Q: What does r2SCAN+rVV10 give for C13H10Br2N2 (space group C2/c)?
A: The 4p orbital population per Br atom (occupied states) is 5.1 and the occupied Br 4p band center relative to the valence band maximum is -1.03 eV.

Q: What does DFT-r2SCAN give for cubic B3Co10Mn (space group Fm-3m)?
A: The 3d orbital population per Mn atom (occupied states) is 5.7, the manganese 3d band centre (filled states only, Fermi level at zero) is -2.34 eV, the 3d orbital population per Co atom (occupied states) is 7.8, the cobalt 3d band centre (filled states only, Fermi level at zero) is -2.70 eV, the 2p orbital population per B atom (occupied states) is 2.9 and the boron 2p band centre (filled states only, Fermi level at zero) is -4.76 eV.

Task: estimate the DFT-r2SCAN result for tetragonal BeCdP4Sn2 (space group I-4).
Answer: 4d orbital population per Cd atom (occupied states) 10, occupied Cd 4d band center relative to the valence band maximum -8.33 eV, 5s orbital population per Sn atom (occupied states) 1.3, occupied Sn 5s band center relative to the valence band maximum -8.17 eV, 5p orbital population per Sn atom (occupied states) 2.2 and 3p orbital population per P atom (occupied states) 3.9

Task: estimate the DFT-r2SCAN result for orthorhombic In4Pd2Sr (space group Pnma).
Answer: 4d orbital population per Pd atom (occupied states) 9.4, palladium 4d band centre (filled states only, Fermi level at zero) -3.12 eV, 5s orbital population per In atom (occupied states) 1.2, indium 5s band centre (filled states only, Fermi level at zero) -5.46 eV, 5p orbital population per In atom (occupied states) 2.1 and indium 5p band centre (filled states only, Fermi level at zero) -2.75 eV

Task: estimate the r2SCAN+rVV10 result for K3La2PrS6 (space group C2/m).
Answer: 3p orbital population per K atom (occupied states) 6.0, occupied K 3p band center relative to the valence band maximum -12.41 eV, 5d orbital population per La atom (occupied states) 1.7, 4f orbital population per La atom (occupied states) 0.2, occupied La 4f band center relative to the valence band maximum -0.58 eV and 5d orbital population per Pr atom (occupied states) 1.8

Q: What does DFT-r2SCAN give for BaRh3As2 (space group C2/m)?
A: The 5p orbital population per Ba atom (occupied states) is 6.0, the barium 5p band centre (filled states only, Fermi level at zero) is -13.87 eV, the 4d orbital population per Rh atom (occupied states) is 8.4, the rhodium 4d band centre (filled states only, Fermi level at zero) is -2.71 eV, the 4s orbital population per As atom (occupied states) is 1.6 and the arsenic 4s band centre (filled states only, Fermi level at zero) is -11.86 eV.

Task: estimate the DFT-r2SCAN result for orthorhombic B4NiRh4Y2 (space group Fmmm).
Answer: 4d orbital population per Y atom (occupied states) 1.9, yttrium 4d band centre (filled states only, Fermi level at zero) -3.25 eV, 3d orbital population per Ni atom (occupied states) 8.7, nickel 3d band centre (filled states only, Fermi level at zero) -2.82 eV, 4d orbital population per Rh atom (occupied states) 8.1 and rhodium 4d band centre (filled states only, Fermi level at zero) -3.85 eV

Q: What does DFT-r2SCAN give for SrPd3Ga2 (space group P6/mmm)?
A: The 4d orbital population per Pd atom (occupied states) is 9.4, the palladium 4d band centre (filled states only, Fermi level at zero) is -3.44 eV, the 4s orbital population per Ga atom (occupied states) is 1.3, the gallium 4s band centre (filled states only, Fermi level at zero) is -6.89 eV, the 4p orbital population per Ga atom (occupied states) is 2.3 and the gallium 4p band centre (filled states only, Fermi level at zero) is -3.22 eV.

Q: What does DFT-r2SCAN give for monoclinic HfPd8Zn2 (space group C2/m)?
A: The 5d orbital population per Hf atom (occupied states) is 2.6, the hafnium 5d band centre (filled states only, Fermi level at zero) is -3.43 eV, the 4d orbital population per Pd atom (occupied states) is 9.4, the palladium 4d band centre (filled states only, Fermi level at zero) is -2.94 eV, the 3d orbital population per Zn atom (occupied states) is 10 and the zinc 3d band centre (filled states only, Fermi level at zero) is -7.25 eV.

Task: estimate the DFT-r2SCAN result for tetragonal AlMoRu2 (space group P4/mmm).
Answer: 4d orbital population per Ru atom (occupied states) 7.4, ruthenium 4d band centre (filled states only, Fermi level at zero) -3.02 eV, 4d orbital population per Mo atom (occupied states) 5.0, molybdenum 4d band centre (filled states only, Fermi level at zero) -3.21 eV, 3p orbital population per Al atom (occupied states) 2.1 and aluminum 3p band centre (filled states only, Fermi level at zero) -4.10 eV

Q: What does DFT-r2SCAN give for triclinic CrSe6V3 (space group P-1)?
A: The 3d orbital population per Cr atom (occupied states) is 4.8, the chromium 3d band centre (filled states only, Fermi level at zero) is -2.65 eV, the 3d orbital population per V atom (occupied states) is 3.7, the vanadium 3d band centre (filled states only, Fermi level at zero) is -1.96 eV, the 4p orbital population per Se atom (occupied states) is 4.6 and the selenium 4p band centre (filled states only, Fermi level at zero) is -3.33 eV.

Q: What does DFT-r2SCAN give for orthorhombic CuLa6Ni2 (space group Immm)?
A: The 5d orbital population per La atom (occupied states) is 2.3, the lanthanum 5d band centre (filled states only, Fermi level at zero) is -1.49 eV, the 4f orbital population per La atom (occupied states) is 0.1, the lanthanum 4f band centre (filled states only, Fermi level at zero) is -1.36 eV, the 3d orbital population per Ni atom (occupied states) is 8.8 and the nickel 3d band centre (filled states only, Fermi level at zero) is -2.17 eV.

Task: estimate the r2SCAN+U+rVV10 result for TlTiSnCl6 (space group C2/c).
Answer: 6s orbital population per Tl atom (occupied states) 2.0, occupied Tl 6s band center relative to the valence band maximum -4.13 eV, 6p orbital population per Tl atom (occupied states) 0.7, 3d orbital population per Ti atom (occupied states) 2.4, occupied Ti 3d band center relative to the valence band maximum -2.61 eV and 5s orbital population per Sn atom (occupied states) 1.9

Q: What does DFT-r2SCAN give for monoclinic CFe2GeSc2Si (space group Cm)?
A: The 4p orbital population per Ge atom (occupied states) is 3.2, the germanium 4p band centre (filled states only, Fermi level at zero) is -3.42 eV, the 3p orbital population per Si atom (occupied states) is 3.2, the silicon 3p band centre (filled states only, Fermi level at zero) is -3.46 eV, the 2p orbital population per C atom (occupied states) is 3.4 and the carbon 2p band centre (filled states only, Fermi level at zero) is -3.72 eV.

Task: estimate the r2SCAN+rVV10 result for Au2SiS3 (space group Pnnm).
Answer: 5d orbital population per Au atom (occupied states) 9.6, occupied Au 5d band center relative to the valence band maximum -3.43 eV, 3p orbital population per Si atom (occupied states) 2.2, 3p orbital population per S atom (occupied states) 4.6 and occupied S 3p band center relative to the valence band maximum -3.97 eV

Task: estimate the DFT-r2SCAN result for cubic InPdY4 (space group F-43m).
Answer: 4d orbital population per Y atom (occupied states) 2.0, yttrium 4d band centre (filled states only, Fermi level at zero) -1.47 eV, 4d orbital population per Pd atom (occupied states) 9.2, palladium 4d band centre (filled states only, Fermi level at zero) -3.76 eV, 5s orbital population per In atom (occupied states) 1.1 and indium 5s band centre (filled states only, Fermi level at zero) -5.74 eV